unsupported 6-cation-layer Hf0.5Zr0.5O2 (100) slab cleaved from the monoclinic P21/c phase, Hf and Zr in alternate planes, with 1 HCl taken up on each face per 27 Å² cell by HSE06 on r2SCAN+rVV10 geometries (remark: not checked against measurements) → surface energy (mean of both faces, relative to the crystal and free HCl at 0 K) 0.65 J/m2, energy relative to the bulk monoclinic (P21/c) phase and free HCl at 0 K 184.9 meV per cation, energy change from the bare film (per HCl taken up, negative if favorable) -1.827 eV
unsupported 8-cation-layer HfO2 (011) slab cleaved from the monoclinic P21/c phase, with 1 × (O added as a peroxide) on each face per 37 Å² cell by r2SCAN on r2SCAN+rVV10 geometries (remark: not checked against measurements) → surface energy (mean of both faces, relative to the crystal and free O2 at 0 K) 1.81 J/m2, energy relative to the bulk monoclinic (P21/c) phase and free O2 at 0 K 525.1 meV per cation, energy change from the bare film (per O added as a peroxide, taking up O2, negative if favorable) 0.125 eV, magnitude of the difference between its faces' vacuum levels 0.00 eV
substrate-free ZrO2 film with a thickness of 2 cation layers, cut parallel to the (100) plane of the polar Pca21 crystal, polar axis c, with 2 × (O replaced by 2 F) on each face per 26 Å² cell by one-shot HSE06 on r2SCAN+rVV10 orbitals and geometries (remark: not checked against measurements) → surface energy (mean of both faces, relative to the crystal and free HF and H2O at 0 K) -1.10 J/m2, energy relative to the bulk monoclinic (P21/c) phase and free HF and H2O at 0 K -821.0 meV per cation, energy of the crystal that it was cut from relative to the bulk monoclinic (P21/c) phase 62.4 meV per cation